Calculated properties

A surface Al atom (bonded to 5 O; 1.5 Å below the adsorbate-free surface's top heavy atom) beside reacted BCl3 (split into BCl2 (on Al and O) and Cl (on Al)) on bare α-Al₂O₃ (0001) substrate (at a coverage of 0.73/nm²) was studied in r²SCAN+rVV10 (remark: other products may be lower), where its shortest Al-O bond distance equals 1.80 Å and its largest bond length d(Al–O) equals 1.88 Å.